First-principles data

Crystal, Space group, Method, Result
VW2Si6, C222, r²SCAN, E_f -0.33 eV atom⁻¹
trigonal CsAlS2O8, #164, r²SCAN, density 3.15 g/cm3
orthorhombic MoTiSi, #62, r²SCAN, elastic modulus c44 117 GPa; elastic modulus c55 105 GPa; elastic modulus c66 136 GPa
trigonal Pt2LaBaAs2, #164, r²SCAN, lightness (L*) 66; redness (a*) 5; b* coordinate in CIELAB colour space 9; chroma C* 11
MoO2(TeO3), Cc, r²SCAN, volume per atom 14.4 Å3/atom
hexagonal RuMoP, #189, r²SCAN, lightness (L*) 81; redness (a*) -1; b* coordinate in CIELAB colour space 4; chroma C* 4
monoclinic KGaSe2O8, #12, r²SCAN shifted to the HSE06 gap, refractive index at 589 nm normal to the bc plane 1.69; refractive index n_b at 589 nm 1.69; refractive index at 589 nm for light polarized along c 1.73
elpasolite AlKCs2F6, -, r²SCAN, F 2p orbital occupancy per atom 5.8; centre of gravity of the occupied F 2p states with respect to the top of the valence band -1.09 eV